* alpha-AlF3 [No. 167], substitutional W impurity at the Al site: r2SCAN with HSE06 band edges (remark: spin-orbit coupling matters here, and is left out; less sure for a partly filled d or f shell; an unsure finite-size correction; the carriers may be the host's own; a charge may not be stable; the host's gap may be too narrow) (3+/2+) thermodynamic transition level above the valence band edge 1.56 eV, (3+/2+) thermodynamic transition level below the conduction band edge 8.95 eV
* bixbyite In2O3 [No. 206], interstitial Au: G0W0 from r2SCAN + r2SCAN relaxation energies (remark: a lower state may be missing; spin-orbit coupling matters here, and is left out; less sure for a partly filled d or f shell; the host's gap may be too narrow; not converged with the cell's size; not checked against measurements) (2+/+) thermodynamic transition level above the valence band edge 0.83 eV
* ferroelectric LiNbO3 [R3c], interstitial Zn: r2SCAN with HSE06 band edges + a polaron self-interaction correction (remark: a lower state may be missing; the host's gap is unsure; the guest may have taken a host atom's site) (2+/+) thermodynamic transition level above the valence band edge 4.42 eV, (2+/+) thermodynamic transition level below the conduction band edge 0.61 eV
* zinc-blende AlP [F-43m], Si on Al's site: HSE06 + a hydrogenic model with r2SCAN's band mass (remark: not converged with the cell's size; this method missed its lab check) (+/0) thermodynamic transition level above the valence band edge 2.23 eV, (+/0) thermodynamic transition level below the conduction band edge 0.05 eV
* one Na atom inserted into an a-C:H network containing 36% hydrogen, mean over cells' lowest sites: HSE06 on r2SCAN geometries (remark: not checked against measurements; the glass is a bond-switching model) (+/0) thermodynamic transition level above the valence band edge 2.07 eV
* 4H-CSi, substitutional Ir impurity at the Si site, in its lowest form at each charge: DFT-r2SCAN (remark: its two charges lie on unlike sites or axes; not checked against measurements) (+/0) thermodynamic transition level above the valence band edge 1.41 eV, pressure derivative of the (+1/0) level position above the valence-band maximum 2 meV/GPa, pressure coefficient of E_C − ε(+1/0) 0 meV/GPa
* paired molybdenum and sulfur vacancies on adjacent sites in freestanding monolayer 2H-MoS2: dielectric-dependent range-separated hybrid r2SCAN (remark: such values missed their lab check) (-/2-) thermodynamic transition level above the valence band edge 2.57 eV, (-/2-) thermodynamic transition level below the conduction band edge 0.19 eV, vacuum-referenced (-1/-2) charge transition level -4.09 eV
* zinc-blende InP [F-43m], Mn on In's site: r2SCAN+rVV10 with HSE06 band edges (remark: less sure for a partly filled d or f shell; this method missed its lab check) (0/-) thermodynamic transition level above the valence band edge 0.26 eV, (0/-) thermodynamic transition level below the conduction band edge 1.16 eV; vs expt.: InP (F-43m): defect level above the valence band = 0.2 eV (for Mn, single acceptor (0/-)), defect level above the valence band = 0.22 eV (for Mn, acceptor (-/0), substitutional on cation site)
* zinc-blende Si0.5Ge0.5 [No. 216], defect pair of a substitutional Sb impurity at the Si site and a Ge vacancy, an ordered alloy, net spin 1 μB at charge 0 and 0 μB at charge -1: DFT-HSE06 (remark: the same atoms are lower as another defect; may be a broken-symmetry spin state; it has rearranged away from the named sites) (0/-) thermodynamic transition level above the valence band edge 0.69 eV, (0/-) thermodynamic transition level below the conduction band edge 0.40 eV
* beta-Ga2O3, O vacancy, on the O site with 3 Ga neighbours at a mean 1.91 Å, net spin 1 μB at charge +1 and 0 μB at charge 0, in a metastable form at charge 0: HISS (remark: one charge is never the lowest (negative U); this method missed its lab check) (+/0) thermodynamic transition level above the valence band edge 3.58 eV, (+/0) thermodynamic transition level below the conduction band edge 1.81 eV
* Sn atom dissolved interstitially in amorphous Si3N4, mean over cells' lowest sites: DFT-r2SCAN (remark: not checked against measurements; a learned potential made the glass; the guest binds to a flaw of the glass in some cells; a charge between them is left out, as it didn't stay on the guest) (2+/0) thermodynamic transition level above the valence band edge 1.43 eV
* adsorbed In atom (In_ad) on free-standing monolayer 1T-HfS2: r2SCAN+rVV10+SOC (remark: such values missed their lab check) (2+/+) thermodynamic transition level above the valence band edge -0.77 eV, (2+/+) thermodynamic transition level below the conduction band edge 2.33 eV, vacuum-referenced (+2/+1) charge transition level -7.41 eV
* zinc-blende CdS, substitutional Ru impurity at the Cd site: DFT-HSE06 (remark: less sure for a partly filled d or f shell) (2+/+) thermodynamic transition level above the valence band edge 0.73 eV, (2+/+) thermodynamic transition level below the conduction band edge 1.38 eV, (+/0) thermodynamic transition level above the valence band edge 1.08 eV, (+/0) thermodynamic transition level below the conduction band edge 1.03 eV
* zinc-blende InAs [F-43m], Rh on In's site: r2SCAN+rVV10 with HSE06 band edges (remark: spin-orbit coupling matters here, and is left out; less sure for a partly filled d or f shell; a lower state may be missing; this method missed its lab check) (+/0) thermodynamic transition level above the valence band edge 0.39 eV, (+/0) thermodynamic transition level below the conduction band edge 0.04 eV
* wurtzite ZnO [P63mc], Bi on Zn's site, in its lowest form at each charge: DFT-HSE06 (remark: not checked against measurements) (3+/2+) thermodynamic transition level above the valence band edge 0.09 eV, pressure derivative of the (+3/+2) level position above the valence-band maximum -37 meV/GPa, pressure coefficient of E_C − ε(+3/+2) 53 meV/GPa
* hexagonal MoSi2, substitutional Te impurity at the Si site: DD-RSH-CAM (remark: an unsure finite-size correction; a less sure level; may be too deep; a charge may not be stable; this method missed its lab check) (2+/+) thermodynamic transition level above the valence band edge 0.34 eV, (2+/+) thermodynamic transition level below the conduction band edge 0.03 eV, (+/0) thermodynamic transition level above the valence band edge 0.35 eV, (+/0) thermodynamic transition level below the conduction band edge 0.01 eV